Computed values

With r2SCAN+rVV10 with HSE06 band edges, we obtain for an AuSn4(010) [Ccce]/CdS(10-10) [P63mc] stack (remark: this method failed a lab check: a barrier's change between two metals on one substrate) a Schottky barrier to the conduction band of 0.183 eV and a Schottky barrier to the valence band of 2.01 eV.